[PBEsol] trigonal SnSi5C6 [P3m1], neutral carbon self-interstitial, 48-atom simulation cell (remark: doubtful: the moment doesn't fit the electron count, so bands are partly filled on this k-mesh): theoretical HOMO-LUMO gap = 0.000 eV
[PBE] SnGe2S2O4 [P1]: average volume per atom = 18.7 Å³/atom
[r2SCAN] monoclinic Mg2Ti3SnO10 [Cm] (remark: doubtful: it includes the strain energy of another functional's geometry): formation energy = -2.99 eV atom⁻¹
[PBE] stannite-type Cu2HgSnS4, neutral tin vacancy, 32-atom simulation cell (remark: doubtful: the moment doesn't fit the electron count, so bands are partly filled on this k-mesh): total magnetization of the cell = 0.772 μB, maximum local spin moment = 0.046 μB
[PET-OMat-S (machine-learned potential)] orthorhombic Co3Cu2AgSn2 [Pmm2]: polycrystalline transverse sound velocity = 2.084 km s⁻¹, Debye temperature from elastic wave velocities = 286.6 K
[r2SCAN] trigonal Nb3VC2(11-20) [P3m1], slab thickness = 7.7 Å: E_vac − EF = 3.34 eV
[PBE+D3(BJ)] orthorhombic AlOF (aluminum oxyfluoride) [Pmmn], 2D sheet, 3-layer stack: electron affinity = 2.35 eV
[PBE+D3(BJ)] orthorhombic Rb2S3 (rubidium trisulfide) [Cmc21]: theoretical smallest direct gap = 1.413 eV
[PBE] cubic V6GaSi [Pm-3], arsenic substitutional on silicon, on 1 of 4 sublattice sites: substitution energy E_sub = 0.05 eV
[LDA] rhombohedral CuCrSe2 (copper chromium diselenide) [R3m], (11-20)-oriented surface, slab thickness = 3.6 Å: E_vac − EF = 4.90 eV
[LAK] monoclinic Ti3ZrCrN5 [Cm]: spin polarization around the Fermi energy = 4.18 %, maximum local spin moment = 2.609 μB
[PBEsol] tetragonal ZnTi4As4Se(001) [I4/mmm], slab thickness = 5.1 Å: density of states within about 0.2 eV of the Fermi energy = 1.063 states/eV per atom
[PBE+D3(BJ)] InVSe4 [Pmn21]: formation energy = -0.41 eV atom⁻¹
[PBE+rVV10L] 2H-silicon carbide(10-10), 8.0 Å layer with hydrogen surface passivation: ionization potential = 5.00 eV
[PET-MAD-S 1.6 (machine-learned potential)] hexagonal HfMoP(10-10) [P-62m], slab thickness = 18.0 Å: surface energy σ = 2.36 J m-2
[LDA] SnGe7Si4 [P3m1]: bulk elastic modulus = 73 GPa
[vdW-DF-C09] hexagonal TaMoSe2Te2 [P-6m2], neutral tellurium self-interstitial, vs. pure elements, 24 atoms/cell (remark: doubtful: it includes the strain energy of another functional's geometry): E_form = 3.22 eV
[PBEsol] ZrSn2Se6, 2D sheet: electron affinity = 5.60 eV
[PW91] rhombohedral TiMoC2(10-10) [R-3m], slab thickness = 5.3 Å (remark: doubtful: it includes the strain energy of another functional's geometry): surface energy σ = 3.04 J m-2
[MACE-MPA-0 (machine-learned potential)] monoclinic MgZnO2(100) [C2/m], slab thickness = 19.3 Å: surface energy σ = 0.70 J m-2
[LDA] HfSnS2Se2 [P2/m], sheet, 3 layers: E_vac − EF = 6.13 eV
[LDA] GaAlNP [P3m1] (remark: doubtful: it includes the strain energy of another functional's geometry): formation energy = -0.48 eV atom⁻¹
[PBE] wurtzite CdS [P63mc], (10-10) surface, 18.1 Å film: mean nearest-neighbour distance = 2.528 Å, distance between the top and bottom atomic planes of the slab = 16.11 Å, shortest interatomic distance = 2.431 Å
[LDA] trigonal Sn3SSe2 [P-3m1], neutral tin on the sulfur site, vs. pure elements, 24 atoms/cell (remark: doubtful): E_form = 1.96 eV
[PET-MAD-S 1.6 (machine-learned potential)] monoclinic Nb2AsP(010) [Pc], slab thickness = 4.8 Å: surface energy σ = 1.81 J m-2
[rVV10] monoclinic Ge2SSe [P21/m], 2D sheet, 1L: formation energy = -0.21 eV atom⁻¹
[PET-OMat-S (machine-learned potential)] rhombohedral PbSnSSe [R3m]: arithmetic mean of the Voigt and Reuss shear moduli = 14.74 GPa, Young's modulus (Voigt–Reuss–Hill average) = 39.11 GPa, elastic constant C11 = 68.01 GPa, elastic constant C12 = 26.13 GPa, elastic constant C13 = 28.49 GPa, elastic constant C33 = 43.49 GPa
[PBE0@PBE] Y2Bi2Se3Te3 [Cm], sheet, 2 layers (remark: doubtful): ionization potential = 4.49 eV
[PBE] MoNi4 [I4/m], (110) surface, 8.1 Å film: E_vac − EF = 4.57 eV
[r²SCAN+rVV10] alpha-scandium(10-10), slab thickness = 8.6 Å (remark: doubtful: it includes the strain energy of another functional's geometry): surface energy σ = 1.41 J m-2
[PBE] orthorhombic TiNiSi [Pnma], (100) surface, 9.2 Å film: mean nearest-neighbour distance = 2.380 Å, distance between the top and bottom atomic planes of the slab = 8.882 Å, shortest interatomic distance = 2.238 Å
[PBE] monoclinic VCrH(010) [Cm], slab thickness = 5.8 Å (remark: doubtful): E_vac − EF = 3.83 eV